DFT results

| Formula | Space group | Functional | Remark | Energy of mixing ΔE$_{mix}$ (reference states: FeNiB and CoNiB, both in space group Fmmm) [meV/atom] |
|---|---|---|---|---|
| Fe$_{3}$CoNi$_{4}$B$_{4}$ | Amm2 | vdW-DF-cx | doubtful: it includes the strain energy of another functional's geometry | 6.416 |